{"compound": "Pd₇Pt₅", "space_group": "Cm, No. 8", "method": "DFT (r2SCAN)", "states at the Fermi level per eV per atom of its element (Pd 4d)": 1.33, "states at the Fermi level per eV per atom of its element (Pt 5d)": 1.52}
{"compound": "ScHf₃Co₂", "space_group": "Pmc2₁, No. 26", "method": "DFT (r2SCAN)", "states at the Fermi level per eV per atom of its element (Sc 3d)": 0.63, "states at the Fermi level per eV per atom of its element (Hf 5d)": 0.70, "states at the Fermi level per eV per atom of its element (Co 3d)": 0.49}
{"compound": "AuVTe4", "space_group": "P21/c", "method": "r²SCAN+rVV10", "states at the Fermi level per eV per atom of its element (Au 5d)": 0.24, "states at the Fermi level per eV per atom of its element (V 3d)": 0.61, "states at the Fermi level per eV per atom of its element (Te 5s)": 0.015, "states at the Fermi level per eV per atom of its element (Te 5p)": 0.26}
{"compound": "Y₂Pd₃CuAl₄", "space_group": "P4̄m2, No. 115", "method": "DFT (r2SCAN)", "states at the Fermi level per eV per atom of its element (Y 4d)": 1.05, "states at the Fermi level per eV per atom of its element (Pd 4d)": 0.24, "states at the Fermi level per eV per atom of its element (Cu 3d)": 0.12, "states at the Fermi level per eV per atom of its element (Al 3p)": 0.61}